HSE06 (partly with r2SCAN force constants) + T-matrix and Boltzmann transport gives a chlorine dopant on a carbon site in 3C-silicon carbide [#216] (charge +3, no free-carrier scattering, 1e20 defects/cm³) (remark: the same calculation in r2SCAN missed its lab check on dopants that give free carriers; the defect's scattering is probably a little low; from a small supercell, whose images affect the defect strongly) a mean phonon-defect scattering rate τ⁻¹ at 2 THz from the force-constant perturbation VK alone of 0.12 ns⁻¹, a mean phonon-defect scattering rate τ⁻¹ at 3 THz from the force-constant perturbation VK alone of 0.68 ns⁻¹, a mean phonon-defect scattering rate τ⁻¹ at 4 THz from the force-constant perturbation VK alone of 2.7 ns⁻¹, a mean phonon-defect scattering rate τ⁻¹ at 6 THz from the force-constant perturbation VK alone of 32 ns⁻¹, a mean phonon-defect scattering rate τ⁻¹ at 8 THz from the force-constant perturbation VK alone of 160 ns⁻¹ and a mean phonon-defect scattering rate τ⁻¹ at 12 THz from the force-constant perturbation VK alone of 91 ns⁻¹.
r2SCAN+rVV10 gives a bilayer of GaSe-type Ga2SSe (Se-Ga-Ga-S from the bottom) on H-MoTe2 with its upper layer shifted 1/6 of the cell's long diagonal from AbA AbbA stacking (sites lettered from the bottom, anions in capitals, strained to a common lattice, AbA BccB is at 1/3) (remark: not checked against measurements) an energy relative to AbA BccB stacking of 44.37 meV per unit cell, a d_int (distance between the layers' facing atomic planes) of 3.815 angstrom and an electrostatic potential step Δφ across the slab (vacuum above minus below) of -189.9 mV.
DD-RSH-CAM gives carbon at an interstitial site in zinc oxide a nearest-neighbor C-O distance (charge state +4) of 1.25 angstrom, a nearest-neighbor C-O distance (charge state +2) of 1.25 angstrom, a nearest-neighbor C-O distance (charge state +1) of 1.19 angstrom and a nearest-neighbor C-O distance (charge state 0) of 1.26 angstrom.
r2SCAN ΔSCF on r2SCAN+rVV10 geometries gives an O atom (in Cl3H2Hf2O3; bonded to H and Hf; accepting an H bond from O) of the adsorbed product of the step Hf-O-H* + HfCl4 → Hf-O-HfCl3* + HCl (earlier: HfCl4 binds at O-H and loses Cl as HCl, then H2O replaces the grafted group's Cl with OH, releasing HCl (three times)) on α-cristobalite SiO2(101) surface with 4.9 single silanol groups per nm² (coverage 0.61 per nm²) (remark: its lab check passed, but had no case like this; the product may have lower forms) an EB(O 1s) (adsorbate-free surface E_vac = 0, calibrated to one experimental line) of 538.17 eV, an O 1s CLS relative to the substrate component of 0.20 eV, an initial-state O 1s chemical shift referenced to the substrate signal of 0.26 eV and a final-state relaxation term in BE(O 1s) − BE(substrate O 1s) of -0.06 eV.
B2GP-PLYP-D3(BJ)//ωB97X-D3(BJ) gives VBr⁺ formation from gas-phase VBr2 (e⁻ + VBr2 → VBr⁺ + Br + 2e⁻) (remark: not checked against measurements) a reaction threshold energy from thermochemistry at 0 K of 11.46 eV.
a collision-limit estimate on r2SCAN-D4//PBE0-D3(BJ) gives the gas-phase reaction Ge(CF3)Cl3 → Ge(CF3)Cl2 + Cl (remark: not checked against measurements) a maximum possible log10 k∞ at 200 °C, k∞ in s⁻¹ of -23.2, a maximum possible log10 k∞ at 300 °C, k∞ in s⁻¹ of -16.1 and a maximum possible log10 k∞ at 400 °C, k∞ in s⁻¹ of -11.1.
r2SCAN with HSE06 band edges predicts that tantalum at an interstitial site in B20 ruthenium monosilicide (in the growth that favours it most, with chemical potentials relative to the elements of -0.8 eV for Ta) (remark: an unsure finite-size correction; a lower state may be missing; the guest may have taken a host atom's site; not checked against measurements) has an E_form at the VBM (q = +1) of 6.00 eV and an E_form at the VBM (q = 0) of 6.66 eV.
ωB97M-V//ωB97X-D3(BJ) gives the product complex of the gas-phase abstraction Pt(CH3)2(cod) + OH → Pt(cyclo[CH2CH2CHCHCH2CHCHCH])(CH3)2 + H2O (doublet; cod: 1,5-cyclooctadiene) (remark: not checked against measurements) an enthalpy relative to the separated reactants at 298 K of -136.9 kJ/mol.